monoclinic HfO2 with a fluorinated (001) face carrying bridging fluorine at an areal density of 7.6 nm⁻², C atom (bonded to 3 H and O) of intact adsorbed MeOH, θ = 0.95 nm⁻² / r2SCAN on r2SCAN+rVV10 geometries (remark: one of several forms of this termination; the surface is metastable, as it has a lower form) / ground-state QTAIM charge of C 0.41 e / Q_Bader of C (final state, incl. core-hole charge) -0.60 e / increase in the adsorbate's Bader electron population with the core hole (an overestimate of the charge transfer) 0.12
dried amorphous SiO2 substrate with exposed, strained silicon sites and 1.4 × 10¹⁴ free OH groups per cm², C atom (in C3H8N; bonded to 3 H and N) of reacted Zr(NEtMe)4 (split into C9H24N3Zr (on O and Si) and C3H8N (on Si)), θ = 0.69 nm⁻² / r2SCAN on r2SCAN+rVV10 geometries (remark: one small patch, and a learned potential made the glass; the surface is metastable, as it has a lower form; other products may be lower) / ground-state QTAIM charge of C 0.39 e / Q_Bader of C (final state, incl. core-hole charge) -0.76 e / increase in the adsorbate's Bader electron population with the core hole (an overestimate of the charge transfer) 0.04
Ru(0001), with a quarter layer of O in hcp hollows (2×2), C atom (in C11H13Hf; bonded to 3 H and Hf) of reacted HfCp2Me2 (split into C11H13Hf (on O) and CH3 (on Ru)), coverage 0.99 per nm² / r2SCAN on r2SCAN+rVV10 geometries (remark: other products may be lower) / ground-state QTAIM charge of C -0.47 e / Q_Bader of C (final state, incl. core-hole charge) -1.24 e / increase in the adsorbate's Bader electron population with the core hole (an overestimate of the charge transfer) 0.45
bare Mo(110), C atom (bonded to O and 2 C, and to Mo of the surface; C-O 1.46 Å, C-C 1.47 to 1.50 Å, C-surface Mo 2.16 Å) of intact adsorbed hexafluoroacetylacetone (enol), coverage 0.89 per nm² / r2SCAN on r2SCAN+rVV10 geometries / ground-state QTAIM charge of C 0.21 e / Q_Bader of C (final state, incl. core-hole charge) -0.62 e / increase in the adsorbate's Bader electron population with the core hole (an overestimate of the charge transfer) 0.78
bare Si(100), with buckled dimers (p(2×2)), C atom (bonded to 2 C and O) of intact adsorbed hexafluoroacetylacetone (enol), coverage 0.85 per nm² / r2SCAN on r2SCAN+rVV10 geometries (remark: less sure, as electrons probably drifted into a level that the hole pulls down) / Q_Bader of C (final state, incl. core-hole charge) -0.52 e / increase in the adsorbate's Bader electron population with the core hole (an overestimate of the charge transfer) 0.29
adsorbate-free Ir(111), C atom (in C2H5; bonded to 3 H and C; one of 2 alike) of the adsorbed product of the step ZnEt* → Zn* + Et* (earlier: ZnEt2 dissociates at its bond to Et), θ = 0.98 nm⁻² / r2SCAN on r2SCAN+rVV10 geometries (remark: the product may have lower forms) / ground-state QTAIM charge of C -0.01 e / Q_Bader of C (final state, incl. core-hole charge) -1.13 e / increase in the adsorbate's Bader electron population with the core hole (an overestimate of the charge transfer) 0.57
β-Si3N4(0001) termination carrying 6.0 NH2 + 6.0 NH per nm², C atom (in C13H17HfO; bonded to 3 C and Hf; one of 2 alike) of the adsorbed product of the step N-H* + Hf(MeCp)2Me(OMe) → N-Hf(MeCp)2(OMe)* + CH4, θ = 0.67 nm⁻² / r2SCAN on r2SCAN+rVV10 geometries (remark: the product may have lower forms) / ground-state QTAIM charge of C -0.13 e / Q_Bader of C (final state, incl. core-hole charge) -1.25 e / increase in the adsorbate's Bader electron population with the core hole (an overestimate of the charge transfer) 0.13 / initial-state ΔBE(C 1s) range across like atoms (max − min) 0.08 eV
amorphous Al2O3 bearing 7.2 OH groups per square nanometer, C atom (bonded to H, C and N; 1.0 Å above the adsorbate-free surface's top heavy atom) of intact adsorbed imidazole, θ = 0.90 nm⁻² / r2SCAN on r2SCAN+rVV10 geometries (remark: one small patch, and a learned potential made the glass; the surface is metastable, as it has a lower form) / ground-state QTAIM charge of C 0.46 e / Q_Bader of C (final state, incl. core-hole charge) -0.76 e / increase in the adsorbate's Bader electron population with the core hole (an overestimate of the charge transfer) 0.09
4H-SiC (space group P63mc), vacancy of Si next to interstitial H, 4H polytype, charge -3, on the Si site with 4 C at 1.88 to 1.89 Å / r²SCAN / net Bader charge of one carbon atom located 1.5 Å from the centre of the defect -2.23 e / net Bader charge of one carbon atom located 2.2 Å from the centre of the defect -2.64 e / mean QTAIM charge q(C) of 2 atoms 2.3 Å from the centre of the defect -2.65 e / mean QTAIM charge q(Si) of 3 atoms 2.7 Å from the centre of the defect 2.74 e / net Bader charge of one carbon atom located 3.0 Å from the centre of the defect -2.73 e / mean QTAIM charge q(Si) of 5 atoms 3.1 Å from the centre of the defect 2.74 e